First-principles data

wurtzite GaN in P63mc, Al on Ga's site next to Ca on Ga's site, charge +1, spin 1, about C1 symmetry, nucleus: Ca with 4 N at 2.19 to 2.27 Å, part of the defect, 2.27 Å from the atom with the most spin / DD-PBE0 on HSE06 geometries (remark: the sign means little, as η is near 1) / quadrupole coupling eQVzz/h of ⁴³Ca: -3.15 MHz
alpha-Al2O3 in R-3c, Ca on Al's site next to interstitial H, charge +2, spin 1, about C1 symmetry, nucleus: Ca with 6 O at 2.08 to 2.42 Å, part of the defect, 4.11 Å from the atom with the most spin / PBEsol on HSE06 geometries / quadrupole coupling eQVzz/h of ⁴³Ca: 4.71 MHz / net spin on the atom (in its Voronoi cell): 0.030 electrons
beta-gallium oxide in C2/m, vacancy–calcium complex (V_O–Ca_Ga), charge +2, spin 1/2, on the Ga site with 4 O at a mean 1.84 Å and the O site with 3 Ga at a mean 1.91 Å, about C1 symmetry, nucleus: Ca with 5 O at 2.10 to 2.71 Å, part of the defect, 2.34 Å from the atom with the most spin / HSE06 / quadrupole coupling eQVzz/h of ⁴³Ca: 3.68 MHz / field-gradient asymmetry η: 0.12 / net spin on the atom (in its Voronoi cell): -0.004 electrons / net s spin on the atom (in its PAW sphere): -0.001 electrons / net d spin on the atom (in its PAW sphere): -0.002 electrons